DFT results

(H3O)Ga(H5O2)F5·2H2O in Pc, no. 7
functional: HSE06
calculated smallest direct gap: 7.83 eV
calculated band-gap energy (incl. SOC): 7.75 eV